We ran r2SCAN on HSE06 geometries on a fluorine–sulfur defect pair (F<sub>O</sub>–S<sub>O</sub>) in monoclinic hafnium oxide (charge 0, spin 1/2, on the O site with 3 Hf at a mean 2.08 Å and the O site with 3 Hf at a mean 2.08 Å, about C1 symmetry, nucleus: Hf with 6 O at 2.03 to 2.32 Å and 1 S at 2.40 Å, 4.45 Å from the atom with the most spin) (remark: hardly checked against measurements for such a metal; this charge is never the stable one; the orbital term is left out, and may be large; the isotropic part lacks core polarization) and found that its A<sub>iso</sub>(¹⁷⁷Hf) is 9.92 MHz and its ¹⁷⁷Hf dipolar HFC A<sub>dip</sub> (A∥ = A<sub>iso</sub> + 2A_dip) is 0.44 MHz.

We ran HSE06 on r2SCAN geometries on an O atom (bonded to 3 Ga at 1.82 to 1.88 Å) (the lower in coupling of 2 such) in In-Ga-O in the amorphous phase (In:Ga at. ratio 1:5) (defect-free, quenched sample 4) (remark: such values missed their lab check; a learned potential made the glass) and found that its ¹⁷O quadrupolar coupling constant C_Q is 4.44 MHz.

We ran LAK on r2SCAN geometries on an O atom (bonded to 3 Ga; 3.49 Å from the defect) at an O vacancy holding two H (charge 0; as two H on metals; the missing O was bonded to 1 In, 2 Ga and 1 Zn; nearest metals Ga at 2.0 Å, Ga at 2.2 Å, In at 2.3 Å, Zn at 2.8 Å and Ga at 3.4 Å) in amorphous multicomponent oxide with In, Ga and Zn cations in a mole ratio of 2:3:1 (remark: such values missed their lab check; a learned potential made the glass) and found that its ¹⁷O quadrupolar coupling constant C_Q is 4.47 MHz.

When a gallium–gallium defect pair (Ga<sub>Sn</sub>–Ga<sub>Sn</sub>) in rutile tin dioxide (in its lowest form at each charge) is calculated with r²SCAN (remark: the pair may not be bound; not checked against measurements), the ε(2−/1−) − E<sub>v</sub> is 0.61 eV, the pressure coefficient of the (-1/-2) charge transition level with respect to the valence band edge is 3 meV/GPa and the pressure coefficient of the depth of the (-1/-2) charge transition level below the conduction band edge is 50 meV/GPa.

When a silicon–vacancy defect pair (Si<sub>Al</sub>–v<sub>N</sub>) in wurtzite aluminum nitride (P6<sub>3</sub>mc) (net spin 1 μB at charge -1 and 0 μB at charge -2, in a metastable form at charge -1) is calculated with HSE06 (remark: one charge is never the lowest (negative U)), the ΔQ (-1/-2) is 2.36 amu^½ Å and the maximum atomic displacement between charge states -1 and -2 is 0.34 Å.

When substitutional cobalt on the lanthanum site (Co<sub>La</sub>) in hexagonal lanthanum oxide (net spin 5 μB at charge +1 and 4 μB at charge 0) is calculated with DD-r2SCAN (remark: such values missed their lab check), the vertical emission energy for radiative capture of an electron by the defect in charge state +1 is 3.49 eV and the vertical photoionization energy for electron emission from charge state 0 is 5.75 eV.

We ran TASK on r2SCAN geometries on MgZnO<sub>2</sub> (Pmc2₁) with 6.25% Zr substitution for Mg (1.3×10²¹ cm⁻³) (ordered alloy, periodic array of neutral dopants, at the undoped r2SCAN lattice, no spin-orbit coupling) (remark: not checked against measurements) and found that its Fermi level position above the CBM (pristine host, same electron density, compensating jellium) is 1.512 eV.

When the reaction O3* → O2* + O* on Ir(111) precovered with 2.9 PF3 per nm² (1.03 nm² cell) is calculated with harmonic transition-state theory on optB88-vdW//rev-vdW-DF2 (remark: the same calculation in rev-vdW-DF2 missed its lab check on clean surfaces' barriers; a stray imaginary mode, so a lower structure may lie near; an adsorbed state may be short-lived; it may split as it lands; no saddle, as the path falls straight to the products), the log10(k<sub>f</sub>/s⁻¹) at 200 °C is 12.3, the log10(k<sub>f</sub>/s⁻¹) at 300 °C is 12.3 and the log10(k<sub>f</sub>/s⁻¹) at 400 °C is 12.3.

We ran r2SCAN+rVV10 on Y/V co-substituted HfO<sub>2</sub> (monoclinic, P21/c) with cation fractions of 6.25% and 6.25%, respectively (stress-free, one quasi-random Hf28Y2V2O64 cell) and found that its ⟨ε^S⟩, static relative permittivity is 19.8, its smallest principal component of the clamped static dielectric tensor is 15.2, its intermediate principal value of the clamped static dielectric tensor is 21.3 and its maximum principal static dielectric constant, strain-clamped is 23.0.

When the dissociation of adsorbed CH<sub>3</sub>OH into CH<sub>3</sub>O* and H* on Rh(111) bearing 1.3 hexafluoroacetylacetonate per nm² (1.57 nm² cell, hfac: hexafluoroacetylacetonate) is calculated with harmonic transition-state theory on r2SCAN+rVV10//rev-vdW-DF2 (remark: the same calculation in rev-vdW-DF2 missed its lab check on clean surfaces' barriers; the barrier may be too high, as the path starts above the reactants' lowest state; any barrier to entering the layer is left out; the slab's lower magnetic state isn't used), the log10(reaction probability per collision from the gas) at 300 °C, site blocking by the layer ignored is -2.1.

We ran PBEsol on a nitrogen–vacancy defect pair (N<sub>i</sub>–v<sub>Li</sub>) in Al3 Li1 (Pm-3m) (remark: not checked against measurements; may not be converged with the cell's size) and found that its formation energy relative to the most stable N site in the extreme Al-rich limit, where a native defect has zero formation energy is 0.63 eV, its formation energy relative to the most stable N site in the extreme Li-rich limit, where a native defect has zero formation energy is 0.97 eV and its formation energy above that of the most favorable N site, for chemical potentials at the middle of their allowed range is 0.80 eV.

We ran r2SCAN on r2SCAN+rVV10 geometries on one H2 molecule in amorphous Na2Si2O5 (at one cell's bottleneck, in a ring of 2 Na, 4 Si and 6 O atoms, centred 2.25 Å from the nearest atom of the undisturbed glass, closest contact H to O 2.10 Å) (remark: not checked against measurements; a learned potential made the glass; one of the path's saddles is unconfirmed, so the barrier may be too low) and found that its activation energy for permeation, from the gas phase to the top of the easiest path through the glass is 0.51 eV and its diffusion barrier (highest point on the lowest-barrier path through the glass, relative to the lowest-energy site) is 0.61 eV.

When substitutional osmium on the gallium site (Os<sub>Ga</sub>) in β-gallium oxide (on the Ga site with 6 O neighbours at a mean 2.00 Å, net spin 3 μB at charge +2 and 2 μB at charge +1) is calculated with HISS (remark: the host also self-traps holes; such barriers missed their lab check, and real ones can be far lower), the classical thermal barrier for hole capture from the 1D configuration-coordinate model, starting charge state +1 is 0.56 eV and the E<sub>b</sub> (Marcus), hole capture, q = +1 is 0.49 eV.

We ran HSE06 ΔSCF on r2SCAN+rVV10 geometries on an N atom (in C2H6N; bonded to 2 C, and to In of the surface) of the adsorbed product of the step SiMe3(NMe2) → SiMe3* + NMe2* on bare, unpassivated (110) InAs (coverage 0.64 per nm²) (remark: not checked against measurements; the product may have lower forms) and found that its N 1s core-level shift (CLS) from the N site with 2 C and one Si as nearest neighbors in an isolated DMATMS molecule is -2.26 eV.

We ran rev-vdW-DF2 on the reaction H2* → 2 H* on Si-terminated tetragonal WSi2(112) precovered with 4.8 CH per nm² (1.24 nm² cell) (remark: the surface itself rearranges) and found that its r‡(H–H), breaking bond is 0.90 Å, its transition-state imaginary-mode wavenumber with immobile slab atoms, sign dropped is 603 cm⁻¹, its net Bader charge of the adsorbate at the transition state is -0.20 e and its ZPE correction to E<sub>a</sub>,fwd is -0.01 eV.

We ran r²SCAN on molybdenum vacancy (v<sub>Mo</sub>) diffusion in trimolybdenum silicide (Pm-3n) (self-diffusion) (remark: not checked against measurements; an upper bound; activation energies built on it missed their lab check) and found that its barrier to long-range 3D migration is 3.27 eV.

When the reaction N2H4(g) → NH2* + NH2* (dissociative adsorption; NH2 goes to the Ga atom and NH2 to the N atom) at two top atoms that face each other across a trough (bare Ga and bare N) on clean GaN(10-10) (1.32 nm² cell) is calculated with RPBE//r2SCAN+rVV10 (remark: not checked against measurements), the precursor-state adsorption energy before reaction (negative = bound) is -1.23 eV and the reaction energy relative to the separated reactants is -0.87 eV.

When an O atom (in C6H13O3V; bonded to C and V; accepting an H bond from O) of the adsorbed product of the step O-VO(OiPr)2* + H → O-VO(OiPr)(OCMe2)* + H2 (earlier: VO(OiPr)3 binds at O-H and loses OiPr as iPrOH) on α-cristobalite SiO<sub>2</sub>(101) with 4.9 Q³ silanols/nm² (coverage 0.61 per nm²) is calculated with r2SCAN on r2SCAN+rVV10 geometries (remark: the product may have lower forms), the initial-state Bader charge of O (no core hole) is -1.17 e, the final-state partial charge on O from Bader analysis, including the charge of the core hole is -0.71 e and the screening electrons gained by the adsorbate with the core hole (Bader count, which overstates charge transfer) is 0.18.

We ran RPBE on Co migration in bulk Cu (remark: the same calculation in r2SCAN missed its lab check) and found that its Q (formation + migration) is 1.84 eV.

We ran PBEsol ΔSCF on r2SCAN+rVV10 geometries on a C atom (in C8H13Pt; bonded to H, 2 C and Pt; one of 4 alike) of the adsorbed product of the step Pt(MeCp)Me3 → Pt(MeCp)Me2* + Me* on bare Al(111) slab (coverage 0.91 per nm²) (remark: not checked against measurements; the product may have lower forms) and found that its core-level C 1s binding-energy shift (relative to C bonded to H, 2 C and Pt in gaseous Pt(MeCp)Me3, C-C 1.43 Å, C-Pt 2.33 Å, after adding the adsorbate-free surface's work function) is -1.44 eV.

We ran r2SCAN molecular dynamics on a primary knock-on oxygen atom in IGZO (layered, Ga/Zn-ordered structure, axes b < a < c, bonded to 2 Ga and 2 Zn, 182-atom cell at 0 K, kicked along [0.54 1 0.46], 52° from pointing at a bonded neighbour, on a line that passes 1.1 Å from the In atom 4.6 Å ahead, one trajectory after a recoil of 14.3 eV) (remark: may be off, as a trajectory didn't conserve energy well; may depend on the k-points and the cell's size) and found that its potential energy relative to the perfect crystal at 28.82 fs is 9.55 eV, its potential energy relative to the perfect crystal at 42.84 fs is 9.77 eV, its potential energy relative to the perfect crystal at 62.3 fs is 9.62 eV, its potential energy relative to the perfect crystal at 95.16 fs is 10.30 eV, its potential energy relative to the perfect crystal at 140.16 fs is 10.39 eV and its potential energy relative to the perfect crystal at 207.66 fs is 9.18 eV.

We ran r²SCAN on a Si₂Ge≡Ge• centre near the SiO<sub>2</sub>/relaxed Si<sub>0.5</sub>Ge<sub>0.5</sub>(001) interface (0.5 Å into the Si0.5Ge0.5 from interface 2, total charge 0, reaction: Ge-H + HCl → Ge-Cl + H2) (remark: one path at one site in one model; not checked against measurements) and found that its energy of the transition state relative to the final state is 1.11 eV.

When a nitrogen–yttrium defect pair (N<sub>O</sub>–Y<sub>Zr</sub>) in monoclinic zirconia (charge +3, spin 1/2, on the O site with 3 Zr at a mean 2.09 Å, about C1 symmetry) is calculated with HSE06, the total nitrogen spin population is 0.65 electrons, the total oxygen spin population is 0.34 electrons, the total yttrium spin population is 0.00 electrons and the total zirconium spin population is 0.01 electrons.

We ran r²SCAN on a substitutional manganese impurity (Mn<sub>Ge</sub>) in diamond-cubic germanium (neutral, 3 unpaired electrons) and found that its d<sub>NN</sub>(Mn–Ge) is 2.43 Å, its spring constant for stretching between manganese and the closest germanium atom is 7.3 eV/Å², its Mn–Ge distance (2nd to 4th nearest Ge atoms) is 2.46 Å and its Mn–Ge stretching force constant for the 2nd to 4th nearest Ge atoms is 5.7 eV/Å².

We ran rev-vdW-DF2 on HF adsorbed on Al/Ir-terminated IrAl(110) precovered with 11.7 F per nm² (1.02 nm² cell) (remark: the surface itself rearranges; the layer rearranges into a lower form than its reference; may include a further rebuilding of the surface) and found that its shortest F–Al bond length between adsorbate and surface is 1.99 Å and its adsorbate F–H bond length is 1.02 Å.

When cleavage fracture on (001) planes in titanium digermanide (Fddd) (C54 structure, axes b < a < c, cut between atomic planes 2.19 Å apart, with Ti and Ge outermost on both sides) is calculated with r²SCAN, the normal traction T<sub>n</sub> at rigid opening δ = 1.4 Å is 10.5 GPa, the normal traction T<sub>n</sub> at rigid opening δ = 1.9 Å is 4.41 GPa, the normal traction T<sub>n</sub> at rigid opening δ = 2.6 Å is 2.01 GPa and the normal traction T<sub>n</sub> at rigid opening δ = 3.6 Å is 0.46 GPa.

We ran CCSD(T)//ωB97X-D3(BJ) on the gas-phase reaction TiF<sub>4</sub> + HBr → TiBrF<sub>3</sub> + HF (remark: the same calculation in ωB97M-V missed its lab check on activation energies; its basis overbinds saddles with such heavy atoms, so the barrier is probably too low) and found that its activation enthalpy ΔH‡ at 298 K for the singlet pathway from isolated reactants is 48.4 kJ mol⁻¹.

We ran LC-ωPBE-D3(BJ)/SMD//B3LYP-D4 on the aqueous cleavage of the Si-O bond of Si(OSiH3)2F-OSiH3 (a cluster model of SiO2) by H2SO4 (3 further explicit waters, etchant at 1 mol/L, its parts already together, associative path) (remark: this method missed its lab check; the change with temperature is unreliable) and found that its log10 of the Eyring rate constant per bond (s⁻¹) at 80 °C and 1 M preassociated etchant is 0.3 and its log10 of the Eyring rate constant per bond (s⁻¹) at 160 °C and 1 M preassociated etchant is 0.6.

We ran all-electron r2SCAN ΔSCF on r2SCAN+rVV10 geometries on a Br atom (bonded to Ge; one of 4 alike) of gaseous germanium tetrabromide (GeBr4) (isolated molecule) and found that its Br 3d5/2 core-level shift (CLS) from the line of Br bound to H in gas-phase HBr is -0.92 eV.

We ran HSE06//r2SCAN+rVV10 on the removal of one surface atom as InI(g) on InP(110) + 5.4 I/nm² (adsorbed on the bare surface) (1.47 nm² cell) (remark: not checked against measurements; a rebuilt layer, which a real surface needn't reach; an upper bound) and found that its energy of removal at the most favourable site found, using surface ligands where any are needed is 2.12 eV.

We ran r²SCAN on C_i near SiO<sub>2</sub>/4H-SiC on the polar (0001) and (0001̄) faces (model 3) (0.6 Å into the amorphous SiO2 from interface 2, the C face, (000-1), of 4H-SiC against SiO2, bonded to 1 C + 1 O at charge +2, bonded to 1 C + 1 H + 2 Si at charge -2, Fermi level at the VBM of 4H-SiC, against graphite) (remark: one site in one model; includes a wider rearrangement of the stack; the defect moves or rebonds away from this site; not checked against measurements) and found that its defect formation energy in charge state -1 is 5.14 eV.

We ran PBEsol on HSE06 geometries on Co on Si's site in Si2N2O (Cmc21) (charge -1, spin 2, about C1 symmetry, nucleus: N with 2 Si at 1.68 Å and 1 Co at 1.88 Å, 1.88 Å from the atom with the most spin, mean of 2 alike) and found that its ¹⁴N isotropic hyperfine coupling constant is 7.39 MHz, its ¹⁴N anisotropic hyperfine constant b (A∥ = a + 2b) is -1.35 MHz, its e²Qq/h (¹⁴N) is -1.11 MHz and its integrated spin magnetization in the atom's Voronoi volume is 0.224 electrons.